Within rev-vdW-DF2, the cyclo-C(CHCH₃)CHCH(O)CHCHCH adsorption structure on Mo(111) is found to have a shortest bond from adsorbate C to surface Mo of 2.30 Å, a shortest bond from adsorbate O to surface Mo of 2.12 Å, a longest C-C bond length within the adsorbate of 1.52 Å and a C-O bond length within the adsorbate of 1.47 Å.
Within LDA on r2SCAN+rVV10 geometries, a slab model of the tetragonal HfO₂ (001) surface (P42/nmc, free-standing, 6 cation layers) (planes indexed using lattice constants 3.6, 3.6, 5.2 Å, after adsorption of 2 HF on each face of the 25 Å² cell) (remark: not checked against measurements; it may have no barrier to the lower form; only metastable) is found to have a surface energy (mean of both faces, relative to the crystal and free HF at 0 K) of -0.88 J/m2, an energy relative to the bulk monoclinic (P21/c) phase and free HF at 0 K of -118.7 meV per cation and an energy change from the bare film (per HF taken up, negative if favorable) of -2.087 eV.
Within PBEsol, ZrO₂ in the monoclinic P21/c phase with cation-site fractions of 3.12% Gd and 3.12% Sc and a compensating O-site vacancy fraction of 1.56% (0 GPa, Zr₃₀GdScO₆₃ quasirandom supercell, single configuration) (remark: not checked against measurements) is found to have a mean optical permittivity of 5.23.
Within B2GP-PLYP-D3(BJ)//ωB97X-D3(BJ), gaseous SiF3(NH2) (name: aminotrifluorosilane) (remark: not checked against measurements; the ion is at best metastable; a dipole-bound anion wouldn't show in this basis) is found to have an adiabatic electron affinity of -0.88 eV.
The reaction P-O + H2 → P-H + H-O of one molecule with one P-O bond in phosphosilicate glass (PSG) with P:Si = 1:8 (Si₃₂P₄O₇₄ model) (lowest value found among bonds of this type) was studied in rev-vdW-DF2 on r2SCAN+rVV10 geometries (remark: barely checked against measurements; the glass is a bond-switching model; probably about 0.2 eV too low, to judge by coupled cluster on molecules; a higher saddle may lie on the way; the H passes by way of another atom), where its transition-state energy (relative to the free gas and the empty glass) equals 2.03 eV.
Sc-doped Σ11 (113)[11̄0] symmetric tilt grain boundary in fcc Rh (substitutional at a Rh site 2.3 Å from the GB plane, one solute per 0.84 nm²) was studied in r2SCAN (remark: this method missed its lab check), where its segregation energy from a substitutional site in bulk Rh (negative if bound) equals 0.02 eV.
Within DD-PBE0, a-InGaZnO (In:Ga:Zn = 3:1:1) with one O atom replaced by N (remark: a learned potential made the glass; not checked against measurements, and a related check on crystals missed) is found to have a standard deviation over sites of the reaction energy of filling the O vacancy (from ½N2, charge 0 when empty and -1 when filled, Fermi level at the conduction band minimum) of 0.60 eV.
H₂O(a) → OH(a) + H(a) on the Si-terminated (111) face of TiSi₂, Strukturbericht C54 was studied in rev-vdW-DF2 (remark: this method missed its lab check), where its activation barrier from the adsorbed reactant equals 0.54 eV and its energy of the transition state relative to the gas-phase reactant equals 0.21 eV.
Within binary-encounter-Bethe (BEB) theory on Hartree-Fock orbitals with an ωB97M-V threshold, gaseous RuH3 (name: ruthenium trihydride) (remark: not checked against measurements; Hartree-Fock's electronic state may differ from DFT's) is found to have a total electron-impact ionization cross section at 10 eV of 0.129 Å², a total electron-impact ionization cross section at 12 eV of 0.437 Å², a total electron-impact ionization cross section at 15 eV of 1.62 Å², a total electron-impact ionization cross section at 20 eV of 3.44 Å², a total electron-impact ionization cross section at 30 eV of 5.55 Å² and a total electron-impact ionization cross section at 50 eV of 6.93 Å².
an isolated slab with 6 metal-atom layers built from bulk ferroelectric Pca21 ZrO₂ in the (100) orientation (P ∥ c, 1 × (O → NH) per face, 26 Å² cell) was studied in r2SCAN+rVV10 (remark: not checked against measurements), where its polar displacement in the film's middle as a share of the bulk's (along the bulk's direction) equals 75 %, its polar displacement of the cations relative to the anions in the film's middle (in-plane magnitude) equals 0.219 Å and its polar displacement of the cations relative to the anions in the film's middle (out-of-plane magnitude) equals 0.000 Å.
Within r2SCAN, an O atom (bonded to 2 In and 1 Ga; 3.26 Å from the defect) at interstitial H (charge +1; as a hydroxyl; nearest metals In at 2.3 Å, Ga at 2.6 Å, In at 2.6 Å, In at 2.7 Å and Ga at 2.9 Å) in non-crystalline In–Ga–Zn oxide with [In]:[Ga]:[Zn] = 2:2:1 (remark: not checked against measurements; a learned potential made the glass; without the cell's charged background, about 0.2 eV higher per unit of positive charge; with the core hole its sign may differ) is found to have an initial-state O 1s binding-energy shift (relative to its element's mean in the defect-free film) of -0.41 eV and an initial-state O 1s binding-energy shift (relative to the same atom without the defect) of 0.02 eV.
Within r2SCAN+rVV10, the band of the wag of NH2 bonded to Hf and Si (the higher in wavenumber of 2 such; one mode per cell) at the reacting site after the step N-H* + HfCl4 → N-HfCl3* + HCl on (101) surface of α-cristobalite SiO₂ with 4.9 NH₂ groups per nm² (computational cell 1.6 nm² in area) (remark: not checked against measurements; one of several forms of this termination; the product may have lower forms) is found to have an infrared intensity (per cell, field normal to the surface) of 43 km/mol.
Within a mean-field microkinetic model on RPBE//rev-vdW-DF2 (worse than guessing on published processes), the Ir(CH₂CHCH₂)₃–purge–SiH₃Cl–purge sequence for thermal ALD of IrSi on the Si-terminated IrSi(011) substrate (lattice constants b < a < c) (doses: 10 Pa for 2 s then 100 Pa for 10 s, with 5 s purges) (remark: this model missed its lab check; growth from the precursor alone may be false; the model has no sink for the precursor's carbon, so any that stays limits growth; some by-products' volatility is assumed; no growth of IrSi; that may be false, as this functional puts deposition too far uphill; not yet steady) is found to have a net Ir growth per cycle (100 °C) of 0.00 atoms/nm², a net Si growth per cycle (100 °C) of 0.00 atoms/nm², a net Ir growth per cycle (200 °C) of 0.00 atoms/nm² and a net Si growth per cycle (200 °C) of 0.010 atoms/nm².
Within HSE06 on r2SCAN geometries, an O atom (bonded to 3 Ga; 2.83 Å from the defect) at an O vacancy holding one H (charge -1; as H on metal; the missing O was bonded to 1 In and 2 Ga; nearest metals Ga at 1.9 Å, In at 2.0 Å, Ga at 2.4 Å, Ga at 3.4 Å and Ga at 3.6 Å) in a-InGaO (In:Ga = 1:5) (remark: such values missed their lab check; a learned potential made the glass; metals trap two of the electrons, and in HSE06 such forms are almost never as stable as charge +1) is found to have a quadrupole coupling C_Q of ¹⁷O of 5.88 MHz.
Si–N bond cleavage in the silicon nitride cluster model Si(NHSiH₃)₂(OH)-NHSiH₃ by HF with H₃PO₄ in aqueous solution (associative route in 1 M pre-associated etchant with 3 extra explicit solvent waters) was studied in r2SCAN-D4/SMD//B3LYP-D4 (remark: this method missed its lab check; the change with temperature is unreliable; another path, with a much lower barrier, may be taken instead; ωB97M-V's Si-N barriers are far below those from measured etch rates), where its log10 of the Eyring rate per bond in s⁻¹ (80 °C, 1 mol/L of preassociated etchant) equals 0.6 and its log10 of the Eyring rate per bond in s⁻¹ (160 °C, 1 mol/L of preassociated etchant) equals 3.1.
Within r2SCAN with HSE06 band edges, an interstitial As atom (Asᵢ) in macedonite (lead titanate) (atoms exchanged with reservoirs of the pure elements) (remark: a lower state may be missing; not checked against measurements) is found to have a formation energy with Fermi level in mid gap of 3.20 eV and a most stable charge with Fermi level in mid gap of 3 e.